DFT results

m-hafnia, pair made of Ba replacing Hf and Cu in an interstitial position (Ba_Hf–Cu_i), charge state -1 / r2SCAN / Bader charge of O (one atom 3.8 Å from the defect's centre) -1.36 e / Bader charge of O (one atom 3.9 Å from the defect's centre) -1.33 e / Bader charge of O (one atom 4.3 Å from the defect's centre) -1.34 e / Bader charge of O (one atom 5.7 Å from the defect's centre) -1.29 e